{"compound": "pair of neutral Y and In atoms in vacuum", "system": "spin-polarized (unrestricted), lowest state found", "method": "scalar-relativistic r2SCAN", "N↑ − N↓ at 0.7 Å separation": 4, "N↑ − N↓ at 0.8 Å separation": 2, "N↑ − N↓ at 0.9 Å separation": 2, "N↑ − N↓ at 1 Å separation": 2, "N↑ − N↓ at 1.1 Å separation": 2, "N↑ − N↓ at 1.2 Å separation": 2}
{"compound": "aluminum nitride (AlN)", "space_group": "P6₃mc", "system": "Ga_Al at the (0001) I1 stacking fault, q = 0", "method": "DFT (r2SCAN)", "Bader charge of Ga at the site nearest the fault plane [e]": 1.65, "shortest interatomic distance from Ga at the site adjacent to the fault plane (closest site) [angstrom]": 1.94, "Bader charge on Ga in the bulk-like region far from the fault [e]": 1.66, "nearest-neighbor distance of Ga far from the fault [angstrom]": 1.94, "ΔV_rel at a site remote from the fault plane [Å3]": 1.9}
{"compound": "thermal ALD of Ir on Ir(111) using IrCl₃ and N₂H₄", "system": "doses: 10 Pa for 2 s then 100 Pa for 10 s, with 5 s purges", "method": "a mean-field microkinetic model on r2SCAN+rVV10//rev-vdW-DF2 (worse than guessing on published processes)", "remark": "this model missed its lab check", "minimum temperature of the ALD window, scanned from 50 to 400 °C [°C]": 125, "top of the ALD temperature window over a 50 to 400 °C sweep [°C]": 275}
{"compound": "amorphous In-Ga-Zn oxide (In:Ga:Zn = 10:1:1)", "system": "O atom (bonded to 4 In; 3.42 Å from the defect) at an O vacancy holding one H (charge -1; as H on metal; the missing O was bonded to 3 In; nearest metals In at 2.1 Å, In at 2.2 Å, In at 2.4 Å, Ga at 2.9 Å and In at 3.5 Å)", "method": "DFT (r2SCAN)", "remark": "not checked against measurements; a learned potential made the glass; it may ionize in a larger cell; metals trap two of the electrons, and in HSE06 such forms are almost never as stable as charge +1; includes a lasting rearrangement of the glass; without the cell's charged background, about 0.2 eV higher per unit of positive charge; with the core hole its sign may differ", "O 1s XPS binding energy shift (initial-state approximation) referenced to the mean of all O sites in the defect-free film [eV]": -0.20, "initial-state O 1s core-level binding energy shift relative to the same atom in the defect-free structure [eV]": 0.09}
{"compound": "gaseous CoI", "system": "name: cobalt monoiodide", "method": "ωB97X-D3(BJ)", "zero-point vibrational energy [eV]": 0.017, "harmonic vibrational frequency [cm^-1]": 267}
{"compound": "rutile tin dioxide", "system": "V_O-Ga_Sn pair, q = +1", "method": "DFT (r2SCAN)", "mean Bader charge per atom for 2 O atoms lying 3.6 Å from the defect center [e]": -1.28, "net atomic charge from Bader analysis for one O atom 3.7 Å from the center of the defect [e]": -1.25, "net atomic charge from Bader analysis for one Sn atom 5.9 Å from the center of the defect [e]": 2.56}
{"compound": "titanium disilicide (TiSi₂)", "space_group": "Fddd", "system": "vacancy-mediated Si self-diffusion jump, d = 2.52 Å, Δr = (0.25, 0.07, 0.25) in fractional coordinates, a < b < c setting", "method": "DFT (r2SCAN)", "remark": "not checked against measurements", "forward hop barrier [eV]": 0.75}
{"compound": "wurtzite AlN with Gd on 25% of the cation sites", "system": "stress-free, one quasi-random Al36Gd12N48 cell, single domain", "method": "hybrid DFT (HSE06)", "remark": "the same calculation in r2SCAN+rVV10 missed its lab check", "piezoelectric strain coefficient d33 [pm/V]": 10.4, "piezoelectric strain coefficient d31 [pm/V]": -4.7, "piezoelectric strain coefficient d15 [pm/V]": -5.2, "thin-film piezoelectric coefficient d33,f along c, substrate-clamped [pm/V]": 6.36}
{"compound": "(224̄3) twin interface in TaN (WC type)", "method": "DFT (r2SCAN)", "remark": "not checked against measurements; the cut leaves faces that lie above the crystal's plain ones", "separation work [J/m²]": 4.03}
{"compound": "(0001) face of beta-Si₃N₄ bearing 6.0 NH₂ and 6.0 NH species per square nanometre", "system": "surface N atom (bonded to 2 Si, and to Al of the adsorbate; 1.4 Å below the adsorbate-free surface's top heavy atom) beside the adsorbed product of the step N-H* + AlMe2(OiPr) → N-AlMe(OiPr)* + CH4, adsorbed at an areal density of 0.67/nm²", "method": "HSE06 ΔSCF on r2SCAN+rVV10 geometries", "remark": "its lab check passed, but had no case like this; the product may have lower forms", "N 1s core-level binding energy (CLBE, from the surface's pre-adsorption vacuum level, aligned to one measured peak) [eV]": 399.94, "ΔEB(N 1s) relative to the substrate line [eV]": -0.49}
{"compound": "B4 Al₀.₆₇Sc₀.₃₃N with 2.08% cation deficiency and 2.08% nitrogen deficiency in the form of charge-compensating vacancies", "system": "cell and ions relaxed to zero stress, single Al₃₁Sc₁₆N₄₇ SQS cell", "method": "DFT-PBEsol", "stiffened longitudinal acoustic velocity along c [km s⁻¹]": 8.07}
{"compound": "perovskite SrTiO₃/LaAlO₃ (110) superlattice", "system": "cation planes per layer: 2 and 2 alternating, stress: 0, space group: P2/m, axes: pseudocubic, a ≤ b", "method": "DFT (LDA)", "remark": "not checked against measurements", "a [angstrom]": 3.788, "cell parameter along the b axis [angstrom]": 3.816, "lattice constant c [angstrom]": 3.803, "cell volume divided by the number of formula units [Å3]": 54.98, "average bond angle at anions shared by neighboring octahedra [deg]": 169.9, "maximum lattice angle deviation from 90° [deg]": 0.1}